Computed values

According to PET-MAD-S 1.6 (machine-learned potential), CsCdAlP2 (space group C2/m) has a lowest optical phonon at the zone centre (negative if imaginary) of 41.38 cm⁻¹.